- orthorhombic SrPd2Ag3 (space group Cmmm, no. 65): PBEsol ρ(300 K) for 8 nm × 8 nm wire 19.4 μΩ-cm
- Hf3O4F4 (space group Cmmm): an optimally tuned hybrid (PBE-based, with a spin-orbit correction) excess of the minimum direct energy gap over E_g as predicted by the optimally tuned hybrid 0.29 eV